DFT results

- TiAl in P4/mmm, tetragonal, randomly distributed Ti_Al substitutional defects, concentration 6% on the aluminum sublattice, 2.9 per 100 sites overall: r²SCAN on PBEsol geometries approx. Ti share of PDOS(EF) 98 %, approx. Al share of PDOS(EF) 2 %
- Mo₂N in I4₁/amd, tetragonal, randomly distributed Cl_N substitutional defects, concentration 19% on the nitrogen sublattice, 6.2 per 100 sites overall: r²SCAN on PBEsol geometries (remark: the perfect host distorts too; even the perfect host changes shape in PBEsol, so it may not keep this structure; a cell changed shape, which a film might not allow; not fully relaxed) approx. Mo share of PDOS(EF) 96 %, approx. N share of PDOS(EF) 4 %, approx. Cl share of PDOS(EF) 1 %
- TiSi₂ in Fddd, orthorhombic, randomly distributed Ge_Si substitutional defects, concentration 4% on the silicon sublattice, 2.9 per 100 sites overall: r²SCAN on PBEsol geometries approx. Ti share of PDOS(EF) 82 %, approx. Si share of PDOS(EF) 17 %, approx. Ge share of PDOS(EF) 1 %
- HfAl (amorphous), quenched from the melt: r²SCAN on PBEsol geometries (remark: a learned potential made the glass) Hf share of the Fermi-level PDOS (approx.) 92 %, Al share of the Fermi-level PDOS (approx.) 8 %
- IrAl in Pm3̄m, cubic, randomly distributed Cu_Al substitutional defects, concentration 12% on the aluminum sublattice, 6.1 per 100 sites overall: r²SCAN on PBEsol geometries approx. Ir share of PDOS(EF) 84 %, approx. Al share of PDOS(EF) 1 %, approx. Cu share of PDOS(EF) 15 %
- ZrN in Fm3̄m, cubic, randomly distributed Al_Zr substitutional defects, concentration 6% on the zirconium sublattice, 2.9 per 100 sites overall: r²SCAN on PBEsol geometries approx. Zr share of PDOS(EF) 82 %, approx. N share of PDOS(EF) 17 %, approx. Al share of PDOS(EF) 0.0 %
- Al3Nb in I4/mmm, randomly placed Nb vacancies, D022 structure, 6.2 per 100 lattice sites, or 25% of the Nb sites: r²SCAN on PBEsol geometries approx. Al share of PDOS(EF) 30 %, approx. Nb share of PDOS(EF) 70 %
- amorphous TaSi2, melt-quenched: r²SCAN on PBEsol geometries (remark: a learned potential made the glass) Ta share of the Fermi-level PDOS (approx.) 79 %, Si share of the Fermi-level PDOS (approx.) 21 %
- Al₅Mo (amorphous), quenched from the melt: r²SCAN on PBEsol geometries (remark: a learned potential made the glass) Al share of the Fermi-level PDOS (approx.) 27 %, Mo share of the Fermi-level PDOS (approx.) 73 %
- Pd₂Si in P6̄2m, hexagonal, randomly distributed Pd vacancies, concentration 5% on the palladium sublattice, 3.2 per 100 sites overall: r²SCAN on PBEsol geometries approx. Si share of PDOS(EF) 17 %, approx. Pd share of PDOS(EF) 83 %
- Mo3Al in Pm-3n, randomly placed Mo vacancies, 6.2 per 100 lattice sites, or 8% of the Mo sites: r²SCAN on PBEsol geometries approx. Al share of PDOS(EF) 1 %, approx. Mo share of PDOS(EF) 99 %
- Ru₆₅B₃₅ (amorphous), quenched from the melt: r²SCAN on PBEsol geometries (remark: a learned potential made the glass) Ru share of the Fermi-level PDOS (approx.) 97 %, B share of the Fermi-level PDOS (approx.) 3 %
- HfN in Fm-3m, randomly placed H atoms on N sites, 12.0 per 100 lattice sites, or 24% of the N sites: r²SCAN on PBEsol geometries approx. Hf share of PDOS(EF) 87 %, approx. N share of PDOS(EF) 13 %, approx. H share of PDOS(EF) 0.0 %
- W in Im3̄m, cubic, randomly located boron interstitial defects (B_i), c = 3.0/100 per lattice site: r²SCAN on PBEsol geometries approx. W share of PDOS(EF) 99 %, approx. B share of PDOS(EF) 1 %
- Al₃Ta in I4/mmm, tetragonal, disorder due to antisite defects, D0₂₂ structure, long-range order parameter S = 0.75, with 1 for perfect order and 0 for a random alloy: r²SCAN on PBEsol geometries approx. Ta share of PDOS(EF) 82 %, approx. Al share of PDOS(EF) 18 %
- Ru in P63/mmc, randomly placed interstitial C atoms, 3.1 per 100 lattice sites: r²SCAN on PBEsol geometries approx. Ru share of PDOS(EF) 100 %, approx. C share of PDOS(EF) 0.0 %